Computed values

DFT-PBE predicts that ordered Hf₀.₅Zr₀.₅N in P-6m2, no. 187 has a bulk modulus of 253 GPa.